First-principles data

compound	system	functional	remark	result
antiparallel bilayer of boron phosphide on MoS2 in AbA Cb stacking	stacking listed bottom to top, anions in uppercase, layers strained to a common in-plane lattice constant	HSE06-D3(BJ) on r²SCAN+rVV10 geometries	not checked against measurements; sensitive to the layer spacing, which this method didn't relax	energy relative to AbA Ba stacking -36.00 meV per unit cell
antiparallel bilayer of boron phosphide on WS2 in AbA Cb stacking	stacking listed bottom to top, anions in uppercase, layers strained to a common in-plane lattice constant	optB86b-vdW	not checked against measurements; sensitive to the choice of valence shells	energy relative to AbA Ba stacking -27.61 meV per unit cell; vertical distance between the nearest atomic planes of adjacent layers 3.289 Å